Calculated properties

## Cu (111), bare, reaction NiCp2 → C10H9Ni* + H* (by C-H scission; NiCp2 = bis(cyclopentadienyl)nickel) at a full inhibitor layer of aniline (bound by aniline → C6H6N* + ½ H2; 5.4 per nm²), less one molecule per cell,, 1.48 nm² cell
r²SCAN+rVV10 results
Bader charge of the reacting Cu atom at the transition state: 0.14 e
Bader charge of the reacting C atom at the transition state: -0.29 e
Bader charge of the reacting H atom at the transition state: -0.05 e

## bare (100) face of TiN, reaction C2H5S* → C2H5* + S* at a full inhibitor layer of diethyl disulfide (bound by Et2S2 → 2 C2H5S*; 2.8 per nm²), 1.78 nm² cell
r²SCAN+rVV10 results
remark: this method missed its lab check on layers' densities and losses; the products may lie far above their lowest places
reaction energy (to the adsorbed products): 1.30 eV

## amorphous HfO2 with 6.7 OH/nm², reaction HfCl4 → HfCl3* + Cl* at a full inhibitor layer of 1-hexyne (bound by BuCCH + OH* → C6H9* + H2O; 5.0 per nm²), less one molecule per cell,, 1.19 nm² cell, gas at 10 Pa
transition-state theory on ωB97M-V//r²SCAN+rVV10 results
remark: not checked against measurements; from a constrained structure, not a true saddle; one patch of a glass that a learned potential made; the top may be a constrained point on the way into the layer; with estimated vibrations
log10 of the rate constant of the reaction from the adsorbed state in s⁻¹ (250 °C): 8.1

## W (110), bare, reaction [C2H3O2]* + Hf(MeCp)2Me2 → Me* + [C2H3O2]Hf(MeCp)2Me* (Hf(MeCp)2Me2 = dimethylbis(methylcyclopentadienyl)hafnium) at a full inhibitor layer of acetic acid (bound by AcOH → C2H3O2* + ½ H2; 7.4 per nm²), 1.48 nm² cell
optB88-vdW//r²SCAN+rVV10 results
remark: not checked against measurements; from a constrained structure, not a true saddle
transition-state energy (relative to the separated reactants): 6.55 eV

## Mo (110), bare, reaction InCp → C5H4In* + H* (by C-H scission; InCp = (cyclopentadienyl)indium) at a full inhibitor layer of aniline (bound by aniline → C6H6N* + ½ H2; 2.6 per nm²), 1.54 nm² cell
rev-vdW-DF2//r²SCAN+rVV10 results
remark: not checked against measurements; the inhibitors move aside, over an unknown barrier
reaction energy (from the separated reactants to the adsorbed products): 0.05 eV

## amorphous SiO2 with 4.1 OH/nm², reaction [C7H5O2]* + Ru(tmm)(CO)3 → [C7H5O2]Ru(tmm)(CO)2* + CO (Ru(tmm)(CO)3 = tricarbonyl(trimethylenemethane)ruthenium) at a full inhibitor layer of benzoic acid (bound by PhCOOH + OH* → C7H5O2* + H2O; 3.4 per nm²), 1.45 nm² cell
r²SCAN+rVV10 results
remark: not checked against measurements; one patch of a glass that a learned potential made; the slab has a lower form
transition-state energy (relative to the separated reactants): 1.39 eV
activation barrier (from the adsorbed state): 1.99 eV
reaction energy (from the separated reactants to the adsorbed products): 1.00 eV
reaction energy (from the separated reactants to the separated products): 1.15 eV

## Co (0001), bare, reaction [C4H9O3P]H* + MoO2Cl2 → [C4H9O3P]MoOCl2(OH)* at a full inhibitor layer of butylphosphonic acid (bound by BuPO3H2 → PC4H10O3* + ½ H2; 5.4 per nm²), less one molecule per cell,, 1.47 nm² cell, gas at 10 Pa
transition-state theory on r²SCAN+rVV10 results
remark: not checked against measurements; from a constrained structure, not a true saddle; the product can fall back, so it assumes a further step that takes 1 s; the top may be a constrained point on the way into the layer; with estimated vibrations
log10 of the net rate per site in s⁻¹, ignoring competing reactions (250 °C): -1.2
log10 of the net rate per site in s⁻¹, ignoring competing reactions (400 °C): -2.7
log10 of the net rate per site in s⁻¹, ignoring competing reactions (550 °C): -4.6

## Ru (0001), bare, reaction Hf(NMe2)4 → C8H23HfN4* + H* (by C-H scission; Hf(NMe2)4 = tetrakis(dimethylamido)hafnium) at a full inhibitor layer of 1,3-diisopropylimidazol-2-ylidene (bound by IiPr → C9H15N2* + ½ H2; 1.9 per nm²), less one molecule per cell,, 1.57 nm² cell
optB88-vdW//r²SCAN+rVV10 results
remark: not checked against measurements
reaction energy (from the separated reactants to the adsorbed products): -1.54 eV

## amorphous Al2O3 with 7.2 OH per nm², reaction O-H* + MoO2Cl2 → O-MoO2Cl* + HCl at a full inhibitor layer of pinacolborane (bound by HBpin + H* → BC6H12O2* + H2; 2.7 per nm²), less one molecule per cell,, 1.11 nm² cell
r²SCAN+rVV10 results
remark: not checked against measurements; one patch of a glass that a learned potential made; the slab has a lower form
transition-state energy (relative to the separated reactants): -0.57 eV
activation barrier (from the adsorbed state): 0.91 eV

## native oxide of Co metal (wurtzite CoO(0001) model, 5.7 bridging OH groups per nm²), reaction O-H* + Ru(tmm)(CO)3 → O-Ru(CO)3(tmm·H)* (Ru(tmm)(CO)3 = tricarbonyl(trimethylenemethane)ruthenium) at a full inhibitor layer of butanethiol (bound by BuSH + OH* → C4H9S* + H2O; 5.7 per nm²), less one molecule per cell,, 1.40 nm² cell, gas at 10 Pa
transition-state theory on rev-vdW-DF2//r²SCAN+rVV10 results
remark: not checked against measurements; a higher saddle may lie on the way; from a constrained structure, not a true saddle; other bonds change too; this method nearly closes the oxide's gap; with estimated vibrations
log10 of the reverse rate constant in s⁻¹ (250 °C): -2.2

## bare cubic TaN(100), distorted, reaction C2H3O2* + H2 → AcOH + H* at a full inhibitor layer of acetic acid (bound by AcOH → C2H3O2* + ½ H2; 5.2 per nm²), 1.54 nm² cell, gas at 10 Pa
transition-state theory on r²SCAN+rVV10 results
remark: this method missed its lab check on layers' densities and losses; a structure isn't fully relaxed; the ideal slab's distortion is peculiar to this cell
Arrhenius activation energy of desorption of the gaseous product (250 °C): 1.81 eV
log10 of the prefactor of desorption of the gaseous product in s⁻¹ (250 °C): 18.1
log10 of the rate constant of desorption of the gaseous product in s⁻¹ (250 °C): 0.7

## a-MoO3 with 4.1 OH/nm² (Mo native oxide model), tricarbonyl(trimethylenemethane)ruthenium adsorbed on a full inhibitor layer of butylphosphonic acid (bound by BuPO3H2 + OH* → PC4H10O3* + H2O; 3.4 per nm²), 1.46 nm² cell
r²SCAN+rVV10 results
remark: one patch of a glass that a learned potential made
shortest distance from the molecule's H to an inhibitor's O: 2.29 Å
height of the precursor's Ru above the undisturbed layer's top heavy atom: 0.7 Å
net Bader charge of the adsorbed molecule: -0.01 e

## hydroxylated wurtzite ZnO(0001) (5.6 bridging OH/nm²), MoO2Cl2 adsorbed on a full inhibitor layer of aniline (bound by aniline + OH* → C6H6N* + H2O; 4.9 per nm²), less one molecule per cell,, 1.44 nm² cell
r²SCAN+rVV10 results
remark: the polar slab has an unscreened field
shortest distance from the molecule's Cl to an inhibitor's H: 2.32 Å
shortest distance from the molecule's Cl to the surface's Zn: 2.48 Å
shortest distance from the molecule's Mo to the surface's O: 2.07 Å
height of the precursor's Mo above the undisturbed layer's top heavy atom: -1.6 Å
net Bader charge of the adsorbed molecule: -0.20 e

## clean Mo(110) vs. amorphous SiO2 with 4.1 OH/nm², initial uptake of bis(cyclopentadienyl)cobalt with no inhibitor, precursor at 10 Pa
transition-state theory on rev-vdW-DF2//r²SCAN+rVV10 (no better than guessing on published processes) results
remark: this method missed its lab check on sticking probabilities; first steps on ideal surfaces, not a film's selectivity; one patch of a glass that a learned potential made; the slab has a lower form; this approach missed its lab check on selectivity; uptake on Mo(110) may be too high
log10 of the uptake rate on Mo(110) over that on SiO2 (150 °C): 11.5
log10 of the uptake rate on Mo(110) over that on SiO2 (250 °C): 9.1
log10 of the uptake rate on Mo(110) over that on SiO2 (350 °C): 7.5

## clean C54-TiSi2(001) surface, reaction Hf(MeCp)2Me2 → C14H19Hf* + H* (by C-H scission; Hf(MeCp)2Me2 = dimethylbis(methylcyclopentadienyl)hafnium), 1.57 nm² cell, gas at 10 Pa
transition-state theory on r²SCAN+rVV10 results
remark: this method missed its lab check on sticking probabilities; includes a rearrangement of the surface; the slab has a lower form
Arrhenius activation energy of the reaction from the adsorbed state (250 °C): 0.77 eV
log10 of the prefactor of the reaction from the adsorbed state in s⁻¹ (250 °C): 11.6
log10 of the rate constant of the reaction from the adsorbed state in s⁻¹ (250 °C): 4.2

## disordered RuO2 layer on Ru(0001), with 3.8 OH per nm² (a model of ruthenium's native oxide), carrying the product of O-H* + MoOF4 → O-MoOF3* + HF, H2 adsorbed, 1.57 nm² cell
r²SCAN+rVV10 results
remark: not checked against measurements; one patch of a glass that a learned potential made
molecular adsorption energy (negative if bound): -0.11 eV